Simulation summary

We ran transition-state theory on HSE06-D3(BJ)//r²SCAN+rVV10 on the reaction SiH3(g) + Cl* → SiH3Cl(g) (abstraction by a radical) at a surface Si atom on Cl-covered Si(001)-2×1 (2.36 nm² cell) (remark: r2SCAN+rVV10 missed its lab check on barriers; a barrierless path may exist) and found that its log10 of the rate in s⁻¹ per unoccupied site for gas-phase reactant at 1 Torr crossing the barrier at 400 °C is 3.2, its log10 of the rate in s⁻¹ per unoccupied site for gas-phase reactant at 1 Torr crossing the barrier at 600 °C is 3.4, its log10 of the rate in s⁻¹ per unoccupied site for gas-phase reactant at 1 Torr crossing the barrier at 800 °C is 3.6 and its log10 of the rate in s⁻¹ per unoccupied site for gas-phase reactant at 1 Torr crossing the barrier at 1000 °C is 3.7.

When the etch step (*O)2Si(OH)2 + HCl(g) → (*O)SiCl(OH)2 + *OH (HCl breaking the Si-O back bond) on amorphous SiO2 surface bearing 4.1 OH per square nanometre (initial d(Si–O) = 1.60, 1.63, 1.64, 1.64 Å at one Si site, 1.45 nm² supercell) is calculated with transition-state theory on r²SCAN+rVV10 (remark: this method missed its lab check on barriers; one patch of a glass that a learned potential made; one site of one small amorphous model; the surface is metastable, as it has a lower form), the base-10 logarithm of the forward rate per unoccupied site in s⁻¹, from the gas at 1 Torr, 25 °C is -17.8, the base-10 logarithm of the forward rate per unoccupied site in s⁻¹, from the gas at 1 Torr, 250 °C is -9.2, the base-10 logarithm of the forward rate per unoccupied site in s⁻¹, from the gas at 1 Torr, 600 °C is -4.5, the log10(k/s⁻¹) from the adsorbed state at 25 °C is -13.4, the log10(k/s⁻¹) from the adsorbed state at 250 °C is -2.7 and the log10(k/s⁻¹) from the adsorbed state at 600 °C is 3.0.